Calculated properties

r2SCAN+rVV10 run on ZrO₂:(Mg,W) in the polar Pca2₁ phase, on 6.25% and 6.25% of cation sites respectively, 0 GPa, Zr₂₈Mg₂W₂O₆₄ quasirandom supercell, single configuration finished: mean Bader charge of Mg = 1.78 e, mean Bader charge of Zr = 2.69 e, mean Bader charge of W = 3.14 e, mean Bader charge of O = -1.33 e